First-principles data

Within HSE06, Al on Zr's site next to Ta on Zr's site in monoclinic ZrO2 in P21/c (in its lowest form at each charge) (remark: the supercell may bias an open shell's anisotropy; not checked against measurements) is found to have a slope of the formation energy with tensile biaxial strain in the (001) plane (charge -1, Fermi level at the valence band top) of 211 meV/% and a slope of the formation energy with tensile strain under uniaxial stress along [100] (charge -1, Fermi level at the valence band top) of 10 meV/%.

A surface Al atom (bonded to 4 O, and to O of the adsorbate; 1.1 Å below the adsorbate-free surface's top heavy atom) beside intact adsorbed acetic acid on bare amorphous Al2O3 (coverage 0.90 per nm²) was studied in PBEsol ΔSCF on r2SCAN+rVV10 geometries (remark: one small patch, and a learned potential made the glass; its calibration, in a metal, may not carry over; at best metastable, as a reacted form is lower), where its core-level Al 2p3/2 binding energy (from the vacuum level of the adsorbate-free surface, calibrated to one measured line) equals 80.14 eV.